First-principles data

## Ta2W2Se7Te (space group P1), +1.6% uniaxial strain along [001]
PBE+D3(BJ) results
remark: doubtful: it relaxed to a cell whose proportions differ from the given one's by over 8%
density of states within about 0.4 eV of the Fermi level: 0.495 states/eV per atom
energy relative to the unstrained cell: 2.083 meV/atom
uniaxial stress, positive in tension: 2.137 GPa